Calculated properties

When the Nb-S pair (Nb_Hf–S_O) in monoclinic hafnium oxide (charge -1, spin 1, on the O site with 3 Hf at a mean 2.08 Å, about C1 symmetry, nucleus: S with 1 Nb at 2.34 Å, 3 Hf at 2.37 to 3.06 Å and 1 O at 2.69 Å, part of the defect, 2.34 Å from the atom with the most spin) is calculated with PBEsol on HSE06 geometries, the ³³S nuclear quadrupole coupling constant is -7.37 MHz and the Voronoi spin population of the atom is 0.062 electrons.

When S on N's site next to Zr on Al's site in wurtzite AlN [P63mc] (charge -1, spin 1/2, about C1 symmetry, nucleus: S with 3 Al at 2.18 to 2.19 Å and 1 Zr at 2.42 Å, part of the defect, 2.42 Å from the atom with the most spin) is calculated with DD-PBE0 on HSE06 geometries (remark: the ground state is unsure), the ³³S nuclear quadrupole coupling constant is 3.91 MHz and the Voronoi spin population of the atom is 0.062 electrons.

When the S-N pair (S_Si–N_i) in silicon (charge 0, spin 1/2, about Cs symmetry, nucleus: S with 3 Si at 2.30 to 2.34 Å, part of the defect, 2.34 Å from the atom with the most spin) is calculated with PBEsol on HSE06 geometries (remark: the cell is far too small for this state), the ³³S nuclear quadrupole coupling constant is 23.9 MHz and the Voronoi spin population of the atom is 0.037 electrons.